Calculations on the model's 20 Ge atoms bonded to three Si and one Ge in the Si0.5Ge0.5 in a stack of HfO2/SiO2 on strained Si0.5Ge0.5(001) lattice-matched in plane to Si with PBEsol on HSE06 geometries (remark: atoms' shifts narrowly missed their lab check; one small model of the interface; the alloy is an ordered stand-in) yield a mean initial-state Ge 2p binding energy shift relative to the average in the Si0.5Ge0.5 interior of -0.01 eV, a lower end of the range of initial-state Ge 2p binding energy shifts from the average line inside the Si0.5Ge0.5 of -0.30 eV and a Ge 2p core-level BE shift (initial state, highest value, relative to the mean inside the Si0.5Ge0.5) of 0.09 eV.
Calculations on the model's 2 Ge atoms bonded to three Ge and one H in the Ge in a stack of GeO2 on Ge(111) with PBEsol on HSE06 geometries (remark: atoms' shifts narrowly missed their lab check; one small model of the interface) yield a mean Ge 2p chemical shift (initial state) from the average binding energy in the bulk-like Ge region of -0.25 eV, an initial-state Ge 2p XPS shift (minimum, referenced to the average peak position inside the Ge) of -0.30 eV and a maximum initial-state contribution to the Ge 2p binding-energy shift relative to the average line in the Ge interior of -0.20 eV.